DFT-r2SCAN run on B on the shared Ge/Si sublattice at the interface of NiSi0.5Ge0.5(010) with Si0.5Ge0.5(001), 1.62×10¹⁴ cm⁻² (remark: the Fermi level reaches a band edge; an idealized interface; this method failed its lab check) finished: barrier height for electrons (ΦB,n) = 0.60 eV, p-type Schottky barrier height = 0.00 eV
r²SCAN+rVV10 with HSE06 band edges run on P63/mmc Ti2AlN(0001) on R-3m CaCN2(01-12) (remark: this method failed a lab check: a barrier's change between two metals on one substrate) finished: barrier height ΦBn = 1.68 eV, barrier height ΦBp = 3.17 eV
r²SCAN with HSE06 band edges run on ZrCr2/O-terminated diamond(100) (remark: this method failed its lab check) finished: barrier height ΦBn = 3.02 eV, barrier height ΦBp = 2.28 eV
r²SCAN+rVV10 with HSE06 band edges run on Au(001) on ZrO2(111) (baddeleyite structure) finished: barrier height ΦBn = 1.83 eV; vs experimental value: Au on ZrO2: Schottky barrier for electrons 3.5 eV (ALD film on (100) Si, internal photoemission)
r²SCAN with HSE06 band edges run on IrSn2/GaN(000-1) (remark: this method failed its lab check) finished: barrier height ΦBn = 1.68 eV, barrier height ΦBp = 1.47 eV
r²SCAN+rVV10 with HSE06 band edges run on I4/mcm CoSn2(110) on R-3c LaAlO3(10-11) (remark: this method failed a lab check: a barrier's change between two metals on one substrate) finished: barrier height ΦBn = 1.39 eV, barrier height ΦBp = 3.85 eV
r²SCAN with hybrid band edges run on a-Al0.6Ta0.4O1.38N0.35/GaN stack (remark: a learned potential made the glass; this method failed a lab check: barrier for electrons) finished: conduction band offset (barrier for electrons) = 1.46 eV
r²SCAN with hybrid band edges run on amorphous Si0.6Sc0.4O1.8 on Si3Ge (remark: a learned potential made the glass; this method failed its lab check) finished: conduction band offset (barrier for electrons) = 2.685 eV, valence band offset (barrier for holes) = 4.253 eV
r²SCAN+rVV10 with HSE06 band edges run on Pt(111)–HfO2(−111) (baddeleyite structure) interface finished: barrier height ΦBn = 2.75 eV; vs experimental value: Pt on HfO2: Schottky barrier for electrons 3.3 eV (film, from band gap minus valence band offset, XPS)
r²SCAN+rVV10 with HSE06 band edges run on Pnma PtSi(101) on F-43m SiGe(110) (remark: this method failed a lab check: a barrier's change between two metals on one substrate) finished: barrier height ΦBn = 0.87 eV, barrier height ΦBp = 0.14 eV
r²SCAN with HSE06 band edges run on Y2In/GaN(0001) (remark: this method failed its lab check) finished: barrier height ΦBn = 0.90 eV, barrier height ΦBp = 2.25 eV
r²SCAN with hybrid band edges run on a-Ga0.9Sn0.1O1.55/GaN stack (remark: a learned potential made the glass; this method failed a lab check: barrier for electrons) finished: conduction band offset (barrier for electrons) = 0.103 eV
r²SCAN+rVV10 with HSE06 band edges run on Fm-3m PrH2(111) on P-6m2 GaSe(0001) (remark: this method failed a lab check: a barrier's change between two metals on one substrate; 4f levels left out) finished: barrier height ΦBn = 0.12 eV, barrier height ΦBp = 1.66 eV
r²SCAN+rVV10 with HSE06 band edges run on P63/mmc Er(10-11) on I-42d AgGaSe2(101) (remark: this method failed a lab check: a barrier's change between two metals on one substrate; 4f levels left out) finished: barrier height ΦBn = 0.03 eV, barrier height ΦBp = 1.36 eV
r²SCAN with HSE06 band edges run on Pd2B/β-Ga2O3(010) (remark: this method failed its lab check) finished: barrier height ΦBn = 0.85 eV, barrier height ΦBp = 3.34 eV
r²SCAN+rVV10 with HSE06 band edges run on Zn(0001)/1L ZrSe3 contact (remark: the sheet didn't stay whole; this method failed a lab check: a barrier's change between two contacts, against spectra) finished: barrier height ΦBn = 0.584 eV, barrier height ΦBp = 0.64 eV
r²SCAN with HSE06 band edges run on ScIn3/O-terminated diamond(100) (remark: this method failed its lab check) finished: barrier height ΦBn = 4.09 eV, barrier height ΦBp = 1.21 eV
r²SCAN with HSE06 band edges run on YIr/4H-SiC(000-1) (remark: this method failed its lab check) finished: barrier height ΦBn = 1.78 eV, barrier height ΦBp = 1.36 eV
r²SCAN with HSE06 band edges run on Ti3Rh5/SiGe(100) (remark: this method failed its lab check) finished: barrier height ΦBn = 0.67 eV, barrier height ΦBp = 0.36 eV
r²SCAN with HSE06 band edges run on TiNi3/GaN(000-1) (remark: this method failed its lab check) finished: barrier height ΦBn = 1.08 eV, barrier height ΦBp = 2.07 eV
r²SCAN with HSE06 band edges run on Be/3C-SiC(100) (remark: this method failed its lab check) finished: barrier height ΦBn = 0.01 eV, barrier height ΦBp = 2.21 eV
r²SCAN+rVV10 with HSE06 band edges run on P6_3/mmc Hf(0001) on P4/nmm WO3(001) (remark: this method failed a lab check: a barrier's change between two metals on one substrate) finished: barrier height ΦBn = -0.92 eV, barrier height ΦBp = 2.58 eV
r²SCAN with HSE06 band edges run on AuIn2/Si(110) (remark: this method failed its lab check) finished: barrier height ΦBn = 0.69 eV, barrier height ΦBp = 0.43 eV
r²SCAN with HSE06 band edges run on ZrOs/SiGe(100) (remark: this method failed its lab check) finished: barrier height ΦBn = 0.50 eV, barrier height ΦBp = 0.53 eV
DFT-HSE06 run on interfacial Sn occupying the Ga site at the Pt(001)/GaAs(001) contact, 1.56×10¹⁴ cm⁻² (remark: a lone dopant may differ; an idealized interface; the same calculation in r2SCAN failed its lab check on Si and Ge) finished: barrier height for electrons (ΦB,n) = 1.02 eV, p-type Schottky barrier height = 0.33 eV
r²SCAN with hybrid band edges run on amorphous B0.5Sc0.5O0.91N0.39 on GaN (remark: a learned potential made the glass; this method failed a lab check: barrier for electrons) finished: conduction band offset (barrier for electrons) = 2.363 eV
r²SCAN with HSE06 band edges run on TiAl/AlGaN2(10-10) (remark: this method failed its lab check) finished: barrier height ΦBn = 1.40 eV, barrier height ΦBp = 2.78 eV
r²SCAN with HSE06 band edges run on Nb/CdTe(110) (remark: this method failed a lab check: a barrier's change between two contacts on one III–V crystal; this method failed a lab check: a barrier's change between two nitrides or other such compounds on Si or Ge) finished: barrier height ΦBn = -0.18 eV, barrier height ΦBp = 1.42 eV
r²SCAN+rVV10 with HSE06 band edges run on P-3m1 NiTe2(0001) on Fddd Sc2S3(001) (remark: this method failed a lab check: a barrier's change between two metals on one substrate) finished: barrier height ΦBn = 0.71 eV, barrier height ΦBp = 1.23 eV
r²SCAN with HSE06 band edges run on WC/InGaP2(001) (remark: this method failed a lab check: a barrier's change between two contacts on one III–V crystal; this method failed a lab check: a barrier's change between two nitrides or other such compounds on Si or Ge) finished: barrier height ΦBn = 0.61 eV, barrier height ΦBp = 1.13 eV
r²SCAN+rVV10 with HSE06 band edges run on P4/mbm Mo3B2(100) on P3121 BaZnO2(01-12) (remark: this method failed a lab check: a barrier's change between two metals on one substrate) finished: barrier height ΦBn = 0.85 eV, barrier height ΦBp = 3.13 eV
r²SCAN with HSE06 band edges run on Er/GaP(110) (remark: this method failed a lab check: a barrier's change between two contacts on one III–V crystal; this method failed a lab check: a barrier's change between two nitrides or other such compounds on Si or Ge; 4f levels left out) finished: barrier height ΦBn = 1.00 eV, barrier height ΦBp = 1.23 eV